Computed values

Task: estimate the r²SCAN+rVV10 result for a Sc3CoIn(10-10) slab (P6_3/mmc) (11.8 Å thick layer) (remark: doubtful: it includes the strain energy of another functional's geometry).
Answer: surface energy σ 1.15 J/m²

Q: What does GGA-PBEsol give for a La3In2Ga(10-10) slab (P-3m1) (18.8 Å thick layer)?
A: The surface energy σ is 0.97 J/m².